Crystal	Space group	Functional	σ$_{abs}$/V for a small spherical nanoparticle in water at λ = 400–700 nm [μm²/μm³]	σ$_{abs}$/V for a small spherical nanoparticle in water at λ = 700–1350 nm [μm²/μm³]
Ca$_{2}$Cu$_{5}$Au$_{5}$	Pmmm, orthorhombic	r2SCAN	27	4.1
ScMgIr$_{4}$Ga$_{2}$	P4/mmm, tetragonal	r2SCAN	14	6.5